Simulation summary

monoclinic HfO2 (P21/c), Mg on Hf's site next to Mg on Hf's site | hybrid DFT (HSE06) (remark: Mg_Hf–Mg_Hf(-4) may not be converged) | metastable transition level above valence band (-3/-4) 1.86 eV | metastable transition level below conduction band (-3/-4) 3.83 eV